Compound	Symmetry	Case	Functional	Result	expt.
Co2 Te3	C2/m	-	r2SCAN+rVV10	density ρ 8.09 g cm⁻³; decomposition energy ΔEd (compound minus competing phases) 42 meV/atom; E_coh 3.63 eV/atom; Fermi-level density of states 0.38 per eV per atom	-
Ge3 In2 Sb2	Imm2	-	r2SCAN+rVV10	density ρ 5.62 g cm⁻³; decomposition energy ΔEd (compound minus competing phases) 92 meV/atom; E_coh 3.32 eV/atom; Fermi-level density of states 0.01 per eV per atom	-
HfMnAs	Pnma	-	r2SCAN meta-GGA	density ρ 10.71 g cm⁻³; decomposition energy ΔEd (compound minus competing phases) 5 meV/atom; E_coh 4.92 eV/atom; Fermi-level density of states 0.56 per eV per atom	-
Ca2ThTe4	Cmmm	-	r2SCAN+rVV10	density ρ 5.37 g cm⁻³; E_coh 4.64 eV/atom	-
N3 Nb2 Sc1	P1̄	NM calculation	r2SCAN meta-GGA	density ρ 6.46 g cm⁻³; E_coh 6.70 eV/atom; Fermi-level density of states 0.272 per eV per atom	-
Al1 Cu5 Fe1 O13 Rh5	P3m1	-	r2SCAN+U	density ρ 6.53 g cm⁻³; decomposition energy ΔEd (compound minus competing phases) 46 meV/atom	-
BeB12N2	R-3m	-	r2SCAN meta-GGA	density ρ 2.57 g cm⁻³; decomposition energy ΔEd (compound minus competing phases) -69 meV/atom; E_coh 6.33 eV/atom	-
Al1 Mn3	I4/mmm	-	r2SCAN meta-GGA	density ρ 5.94 g cm⁻³; decomposition energy ΔEd (compound minus competing phases) -24 meV/atom; E_coh 3.51 eV/atom; Fermi-level density of states 0.54 per eV per atom	-
Cu2WO6	P42/mnm	no spin	r2SCAN meta-GGA	density ρ 7.30 g cm⁻³; E_coh 4.86 eV/atom; Fermi-level density of states 0.17 per eV per atom	-
O5 Pt2 W1	Pmma	-	r2SCAN meta-GGA	density ρ 9.95 g cm⁻³; decomposition energy ΔEd (compound minus competing phases) 244 meV/atom; E_coh 5.36 eV/atom	-
scheelite-type ScVO₄	-	-	r2SCAN meta-GGA	density ρ 4.25 g cm⁻³; E_coh 6.46 eV/atom	ScVO4 (I41/amd): density 3600 kg/m³, or 3.6 g/cm³
B1 Th1	Cmcm	-	r2SCAN meta-GGA	density ρ 9.75 g cm⁻³; decomposition energy ΔEd (compound minus competing phases) 74 meV/atom; E_coh 6.38 eV/atom; Fermi-level density of states 0.81 per eV per atom	-
Ge1 La1 O6 P1	P4̄2₁m	-	r2SCAN+rVV10	density ρ 4.88 g cm⁻³; decomposition energy ΔEd (compound minus competing phases) 239 meV/atom; E_coh 5.84 eV/atom	-
Ce3EuErN5	Cm	-	r2SCAN meta-GGA	density ρ 8.47 g cm⁻³; decomposition energy ΔEd (compound minus competing phases) 19 meV/atom; Fermi-level density of states 0.86 per eV per atom	-
Mo1 O7 Si2	P2₁	-	r2SCAN+rVV10	density ρ 3.41 g cm⁻³; decomposition energy ΔEd (compound minus competing phases) 29 meV/atom; E_coh 6.20 eV/atom	-
In2V2Te5	R-3m	-	r2SCAN+rVV10	density ρ 5.85 g cm⁻³; decomposition energy ΔEd (compound minus competing phases) 33 meV/atom; E_coh 3.56 eV/atom	-
Co1 Ni1 Pd2	I4/mmm	-	r2SCAN meta-GGA	density ρ 10.54 g cm⁻³; decomposition energy ΔEd (compound minus competing phases) 81 meV/atom; E_coh 4.34 eV/atom; Fermi-level density of states 1.17 per eV per atom	-
Cu2 S7 W1	P2₁	-	r2SCAN+D4	density ρ 3.79 g cm⁻³; decomposition energy ΔEd (compound minus competing phases) 49 meV/atom	-
Cu4 Mn3 Te1	Amm2	-	r2SCAN meta-GGA	density ρ 7.75 g cm⁻³; decomposition energy ΔEd (compound minus competing phases) 235 meV/atom; E_coh 3.40 eV/atom; Fermi-level density of states 0.23 per eV per atom	-
B2 Ni1 Os4 Sc2 W1	P4/mbm	-	DFT (PBEsol)	density ρ 14.25 g cm⁻³; decomposition energy ΔEd (compound minus competing phases) -12 meV/atom; Fermi-level density of states 0.33 per eV per atom	-
B6 Co21 Re2	Fm3̄m	-	r2SCAN meta-GGA	density ρ 9.95 g cm⁻³; decomposition energy ΔEd (compound minus competing phases) 34 meV/atom; E_coh 5.32 eV/atom; Fermi-level density of states 0.95 per eV per atom	-
TiIr3O8	P2	-	DFT (PBEsol)	density ρ 10.04 g cm⁻³; decomposition energy ΔEd (compound minus competing phases) 101 meV/atom; Fermi-level density of states 0.61 per eV per atom	-
Bi1 I1 Li2 O5	P2₁2₁2₁	-	r2SCAN meta-GGA	density ρ 5.82 g cm⁻³; decomposition energy ΔEd (compound minus competing phases) 57 meV/atom; E_coh 3.60 eV/atom	-
Cl1 S1 V1	P2₁/m	-	r2SCAN+rVV10	density ρ 3.29 g cm⁻³; decomposition energy ΔEd (compound minus competing phases) 32 meV/atom; E_coh 4.53 eV/atom	-